Simulation summary

## unpassivated silicon (100) in the p(2×2) tilted-dimer structure, surface Si atom (bonded to 3 Si, and to I of the adsorbate; 0.3 Å below the adsorbate-free surface's top heavy atom) beside reacted HI (split into I (on Si) and H (on Si)), at a coverage of 0.85/nm²
HSE06 ΔSCF on r2SCAN+rVV10 geometries results
remark: its lab check passed, but had no case like this; other products may be lower
Si 2p3/2 BE (vs. E$_{vac}$ of the adsorbate-free surface, one-point calibration to experiment): 104.89 eV
E$_B$(Si 2p3/2) − E$_B$(substrate Si 2p3/2): 0.60 eV